First-principles data

When orthorhombic europium(III) fluoride(100) (9.9 Å film) is calculated with DFT-PBEsol, the maximum local spin moment is 5.984 μB.